We ran r²SCAN+rVV10 on rescaled r²SCAN geometries on the V_Co–Cl complex in CoAl (Pm-3m, no. 221) (Cl with 8 Al and 5 Co neighbors, including Co vacancy formation, chemical potentials from gaseous Cl2 for Cl and the pure element for Co) (remark: not checked against measurements; run without spin, though r2SCAN would give the crystal moments) and found that its solution energy without ZPE correction is 4.65 eV and its energy of solution corrected for zero-point vibrations using r2SCAN frequencies is 4.67 eV.
We ran HSE06 on r²SCAN geometries on an extra Mo atom in phosphosilicate glass with one P to eight Si (in the 0 charge state, mean over the most stable site of each cell) (remark: not checked against measurements; the glass is a bond-switching model) and found that its solution energy with a gas-phase Mo atom as reference is -1.99 eV.
When the V_O–F complex in IrO2 (P42/mnm, no. 136) (F coordinated by 3 Ir and 1 O, vacancy formation energy included, F from HF releasing H2, removed O referenced to elemental O) is calculated with RPBE on rescaled r²SCAN geometries (remark: not checked against measurements), the solution energy without ZPE correction is 2.91 eV and the energy of solution corrected for zero-point vibrations using r2SCAN frequencies is 2.87 eV.
We ran HSE06 on r²SCAN geometries on an interstitial Ru atom in amorphous hydrogenated silicon carbonitride, a-SiCN:H, containing 21 at.% H (q = +1, midgap Fermi level, mean over the most stable site in each supercell) (remark: not checked against measurements; the glass is a bond-switching model; the guest binds to a flaw of the glass in some cells; the glass settled further in some cells) and found that its solution energy with a gas-phase Ru atom as reference is -4.21 eV.
We ran DFT-r2SCAN on interstitial Ni in HfN (Fm-3m) (remark: not checked against measurements; it pushes an atom of N off its site) and found that its E_sol(Ni) vs. bulk Ni is 6.08 eV.
When an extra Ir atom in amorphous HfO2 (charge +2, Fermi level at mid-gap, mean over cells' lowest sites) is calculated with DFT-r2SCAN (remark: not checked against measurements; a learned potential made the glass; the glass settled further in some cells), the incorporation energy with respect to bulk Ir is 3.54 eV and the solution energy with a gas-phase Ir atom as reference is -3.56 eV.
When one Ar atom in hydrogenated amorphous SiCN with 39 atomic percent hydrogen (simulated as Si36N22C28H54) (site of lowest insertion energy in one supercell, nearest atom of the unperturbed glass 2.36 Å from its center, tightest contact Ar–H 2.39 Å) is calculated with PBE0-D3(BJ) on r²SCAN+rVV10 geometries (remark: not checked against measurements; the glass is a bond-switching model), the binding energy of the dissolved species in the host (free gas as zero, negative if bound) is -0.09 eV.
When an extra Al atom in amorphous Nb2O5 (charge +3, Fermi level at mid-gap, mean over cells' lowest sites) is calculated with DFT-r2SCAN (remark: not checked against measurements; a learned potential made the glass), the incorporation energy with respect to bulk Al is -6.72 eV and the solution energy with a gas-phase Al atom as reference is -10.30 eV.
We ran r²SCAN+rVV10 on one triplet O2 molecule in porous organosilicate glass (SiCOH) with two methyl groups to three Si (modelled as Si27C18O45H54) (at one cell's lowest site, centred 3.1 Å from the nearest atom of the undisturbed glass, closest contact O to H 2.83 Å) (remark: not checked against measurements; the glass is a bond-switching model; the search can miss sites where the gas takes an electron or reacts) and found that its binding energy of the dissolved species in the host (free gas as zero, negative if bound) is -0.23 eV and its ZPE correction to the solution energy is 0.02 eV.
We ran optB86b-vdW on r²SCAN geometries on Rh on Mo's site in Mo (Im-3m) (remark: not checked against measurements) and found that its E_sol(Rh) vs. bulk Rh is 0.49 eV.
When one Ar atom in amorphous HfO2 (at one cell's lowest site, centred 0.94 Å from the nearest atom of the undisturbed glass, closest contact Ar to O 2.66 Å) is calculated with r²SCAN on r²SCAN+rVV10 geometries (remark: not checked against measurements; a learned potential made the glass; bonds of the glass change), the binding energy of the dissolved species in the host (free gas as zero, negative if bound) is 2.48 eV.
We ran DFT-r2SCAN on Ni on N's site in Mo2N (I41/amd) (remark: not checked against measurements; the host's order may not be its lowest; the perfect host can distort, which makes this less sure) and found that its dissolution energy of Ni with bulk Ni and N2 as reference states is 3.82 eV.
When the V_Al–O complex in NiAl (Pm-3m, no. 221) (O with 4 Al and 1 Ni neighbors, one Ni leaving its site to form the antisite Ni_Al, incl. vacancy formation, μ_O from H2O consumed and H2 released, μ_Al from pure Al) is calculated with DFT-r2SCAN (remark: not checked against measurements), the solution energy without ZPE correction is 2.70 eV and the solution energy E_sol including zero-point energy is 2.46 eV.
When the point defect Au(i) in TiN (Fm-3m, no. 225) is calculated with optB86b-vdW on r²SCAN geometries (remark: not checked against measurements; it pushes an atom of N off its site), the E_sol(Au) vs. bulk Au is 11.94 eV.
We ran PBEsol on r²SCAN geometries on the point defect Li(Ni) in NiSi (Pnma, no. 62) (remark: not checked against measurements) and found that its solution energy of Li relative to bulk Li and bulk Ni is 1.76 eV.
We ran r²SCAN+rVV10 on one H2 molecule in organosilicate glass (SiCOH) with one methyl group to each Si (modelled as Si22C22O33H66) (at one cell's lowest site, centred 2.7 Å from the nearest atom of the undisturbed glass, closest contact H to H 2.54 Å) (remark: not checked against measurements; the glass is a bond-switching model) and found that its binding energy of the dissolved species in the host (free gas as zero, negative if bound) is -0.09 eV and its ZPE correction to the solution energy is 0.05 eV.
We ran PBEsol on r²SCAN geometries on the point defect Co(Cu) in CuAl2 (I4/mcm, no. 140) (Δμi ≤ 0 and vacancy E_f ≥ 0 as the only bounds on the rich limits, no limits from other compounds) (remark: not checked against measurements) and found that its solution energy of Co under Cu-rich conditions, relative to bulk Co is -0.74 eV and its solution energy of Co under Al-rich conditions, relative to bulk Co is -1.26 eV.
We ran r²SCAN+rVV10 on r²SCAN geometries on an extra Cu atom in phosphosilicate glass with one P to eight Si (charge +1, Fermi level at mid-gap, mean over cells' lowest sites) (remark: not checked against measurements; the glass is a bond-switching model) and found that its incorporation energy with respect to bulk Cu is 1.47 eV and its solution energy with a gas-phase Cu atom as reference is -2.66 eV.
When the point defect Si(Al) in TiAl3 (I4/mmm, no. 139) (energetically preferred inequivalent site, rich-limit μ set by the bulk elements or by vacancies forming spontaneously, secondary compounds excluded) is calculated with RPBE on r²SCAN geometries (remark: not checked against measurements), the solution energy of Si under Ti-rich conditions, relative to bulk Si is -0.69 eV and the solution energy of Si under Al-rich conditions, relative to bulk Si is -0.17 eV.
We ran rev-vdW-DF2 on r²SCAN+rVV10 geometries on one H2 molecule in amorphous SiOCN with 11% H (modelled as Si40O40N18C10H14) (at one cell's lowest site, centred 2.33 Å from the nearest atom of the undisturbed glass, closest contact H to H 2.34 Å) (remark: not checked against measurements; the glass is a bond-switching model) and found that its binding energy of the dissolved species in the host (free gas as zero, negative if bound) is -0.15 eV.
We ran DFT-r2SCAN on the point defect O(i) in V (Im-3m, no. 229) (lowest-energy site, O coordinated by 6 V, relative to gas-phase O2) (remark: this method missed its lab check on heats of solution; run without spin, though r2SCAN would give the crystal moments) and found that its solution energy without ZPE correction is -4.79 eV and its solution energy E_sol including zero-point energy is -4.75 eV.
We ran RPBE on r²SCAN geometries on interstitially incorporated Ag in amorphous Ta50N32O18 (seeded in the largest open-volume sites and relaxed, site-averaged) (remark: not checked against measurements; a learned potential made the glass; the glass settled further at some sites) and found that its incorporation energy with respect to bulk Ag is 2.22 eV.
When interstitially incorporated Ga in amorphous Si2N2O (in the 0 charge state, mean over the most stable site of each cell) is calculated with HSE06 on r²SCAN geometries (remark: not checked against measurements; a learned potential made the glass; the guest binds to a flaw of the glass in some cells; an electronic state is unsure), the solution energy with a gas-phase Ga atom as reference is -1.10 eV.
When the point defect Ru(i) in W (Pm-3n, no. 223) is calculated with PBEsol on r²SCAN geometries (remark: not checked against measurements), the E_sol(Ru) vs. bulk Ru is 6.79 eV.